According to AM05, V$_{9}$Zr in P$\bar{6}$m2, #187 has an E$_{form}$ of 0.36 eV atom⁻¹.

At the rev-vdW-DF2 level, Ti4C2Ge in R3m shows an E$_{form}$ of -0.33 eV atom⁻¹.

According to MS2, GeSiC2 in I-42d (remark: doubtful: it includes the strain energy of another functional's geometry) has an E$_{form}$ of 0.07 eV atom⁻¹.

According to GGA-PBEsol, BaSrTi2O6 in P4/mmm has an E$_{form}$ of -3.21 eV atom⁻¹.